Computed values

RPBE//r2SCAN+rVV10 gives Mo(CO)6 adsorbed on Co(0001) slab carrying a complete H adlayer in the fcc hollows (surface cell area 0.84 nm²) (remark: not checked against measurements) a ΔE_ads for the molecularly adsorbed state (negative = stable) of 0.26 eV.
optB88-vdW//r2SCAN+rVV10 gives tetrakis(dimethylamido)titanium adsorbed on disordered RuO₂/Ru(0001) with 3.8 OH nm⁻², a stand-in for ruthenium's native oxide (surface cell area 1.57 nm²) (remark: not checked against measurements; includes a change of the surface's moments; includes a rearrangement of the surface; its electronic state is in doubt; one patch of a glass that a learned potential made) a ΔE_ads for the molecularly adsorbed state (negative = stable) of -3.02 eV.
RPBE//r2SCAN+rVV10 gives (cyclopentadienyl)tris(dimethylamido)hafnium adsorbed on bare Ir(111) (1.02 nm² cell) (remark: not checked against measurements; crowded by its periodic images; the adsorbed molecule has a nearly broken bond) a ΔE_ads for the molecularly adsorbed state (negative = stable) of 0.32 eV.
HSE06-D3(BJ)//r2SCAN+rVV10 gives tetrakis(dimethylamido)hafnium adsorbed on a full inhibitor layer of aniline (bound by aniline → C6H6N* + H*; 2.7 per nm²), less one molecule per cell, on Al₂O₃ (amorphous, bare surface) (surface cell area 1.11 nm²) (remark: not checked against measurements; one patch of a glass that a learned potential made) a ΔE_ads for the molecularly adsorbed state (negative = stable) of -1.48 eV.
r2SCAN+rVV10 predicts that tetrakis(dimethylamido)hafnium adsorbed on a full inhibitor layer of (dimethylamino)dimethyl(octyl)silane (bound by SiMe2(nOct)(NMe2) → SiC12H28N* + ½ H2; 1.9 per nm²), less one molecule per cell, on bare Ru(0001) surface (surface cell area 1.57 nm²) (remark: not checked against measurements; a better pose may have been missed; the reference layer relaxed to a lower form) has a ΔE_ads for the molecularly adsorbed state (negative = stable) of -1.23 eV.
optB88-vdW//r2SCAN+rVV10 gives HfCl4 adsorbed on a full inhibitor layer of (dimethylamino)trimethylsilane (bound by SiMe3(NMe2) → SiC3H9* + C2H6N*; 1.2 per nm²), less one molecule per cell, on W(110) with a (2×1) array of threefold-coordinated O adatoms at a coverage of 0.5 ML (surface cell area 1.70 nm²) (remark: not checked against measurements) a ΔE_ads for the molecularly adsorbed state (negative = stable) of -1.93 eV.
optB88-vdW//r2SCAN+rVV10 predicts that MoCl5 adsorbed on a full inhibitor layer of (dimethylamino)trimethylsilane (bound by SiMe3(NMe2) → SiC3H9* + C2H6N*; 1.1 per nm²), less one molecule per cell, on Mo(110), with half a layer of O in threefold hollows (2×1) (1.82 nm² cell) (remark: not checked against measurements) has a ΔE_ads for the molecularly adsorbed state (negative = stable) of -2.43 eV.
HSE06-D3(BJ)//r2SCAN+rVV10 predicts that (cyclopentadienyl)tris(dimethylamido)zirconium adsorbed on a full inhibitor layer of butanethiol (bound by BuSH + OH* → C4H9S* + H2O; 3.3 per nm²) on amorphous HfO₂ with 6.7 OH/nm² (surface cell area 1.19 nm²) (remark: not checked against measurements; one patch of a glass that a learned potential made) has a ΔE_ads for the molecularly adsorbed state (negative = stable) of -0.83 eV.
optB88-vdW//r2SCAN+rVV10 predicts that bis(ethylcyclopentadienyl)ruthenium adsorbed on a full inhibitor layer of (dimethylamino)trimethylsilane (bound by SiMe3(NMe2) → SiC5H14N* + ½ H2; 2.0 per nm²) on bare Rh(111) (0.99 nm² cell) (remark: not checked against measurements; crowded by its periodic images; its electronic state is in doubt; r2SCAN+rVV10's magnetism here may be an artefact) has a ΔE_ads for the molecularly adsorbed state (negative = stable) of -1.32 eV.
r2SCAN+rVV10 predicts that H2 adsorbed on Cu2O(100) with 5.6 bridging OH per nm² (a model of copper's native oxide), carrying the product of O-H* + Ru(EtCp)(dmpd) → O-Ru(EtCp)* + Hdmpd (1.43 nm² cell) (remark: not checked against measurements; the precursor's own reaction is doubtful) has a ΔE_ads for the molecularly adsorbed state (negative = stable) of -0.09 eV.
optB88-vdW//r2SCAN+rVV10 gives (cyclopentadienyl)trimethoxohafnium adsorbed on a full inhibitor layer of acetic acid (bound by AcOH → C2H3O2* + ½ H2; 6.7 per nm²), less one molecule per cell, on bare Cu(111) (1.48 nm² cell) (remark: not checked against measurements) a ΔE_ads for the molecularly adsorbed state (negative = stable) of -0.94 eV.
optB88-vdW//r2SCAN+rVV10 predicts that (cyclopentadienyl)tris(dimethylamido)hafnium adsorbed on SiO₂(101) (α-cristobalite, 4.9 single SiOH/nm²) (surface cell area 1.63 nm²) (remark: not checked against measurements) has a ΔE_ads for the molecularly adsorbed state (negative = stable) of -1.29 eV.
HSE06-D3(BJ)//r2SCAN+rVV10 predicts that tetrakis(dimethylamido)hafnium adsorbed on a full inhibitor layer of (dimethylamino)trimethylsilane (bound by SiMe3(NMe2) + H* → SiC3H9* + C2H7N; 3.3 per nm²) on Si0.5Ge0.5(100), with OH on each dimer's Si and H on its Ge, on alternate sides of the row (1.22 nm² cell) (remark: not checked against measurements; one random arrangement of the alloy) has a ΔE_ads for the molecularly adsorbed state (negative = stable) of -0.62 eV.
rev-vdW-DF2//r2SCAN+rVV10 predicts that MoCl5 adsorbed on a full inhibitor layer of 1,3-diisopropylimidazol-2-ylidene (bound by IiPr → C9H15N2* + ½ H2; 1.7 per nm²), less one molecule per cell, on bare TiN(100) surface (surface cell area 1.78 nm²) (remark: not checked against measurements; its electronic state is in doubt) has a ΔE_ads for the molecularly adsorbed state (negative = stable) of -5.81 eV.
RPBE//r2SCAN+rVV10 gives tricarbonyl(cycloheptatriene)molybdenum adsorbed on distorted cubic TaN(100), bare (surface cell area 1.54 nm²) (remark: not checked against measurements; a structure isn't fully relaxed; its electronic state is in doubt; the adsorbed molecule has a nearly broken bond; the ideal slab's distortion is peculiar to this cell) a ΔE_ads for the molecularly adsorbed state (negative = stable) of -0.89 eV.
HSE06-D3(BJ)//r2SCAN+rVV10 predicts that tricarbonyl(trimethylenemethane)ruthenium adsorbed on a full inhibitor layer of butylphosphonic acid (bound by BuPO3H2 + OH* → PC4H10O3* + H2O; 4.7 per nm²), less one molecule per cell, on amorphous Ta₂O₅ with 4.7 OH/nm² (surface cell area 1.27 nm²) (remark: not checked against measurements; one patch of a glass that a learned potential made; the reference layer relaxed to a lower form; the slab has a lower form) has a ΔE_ads for the molecularly adsorbed state (negative = stable) of -0.65 eV.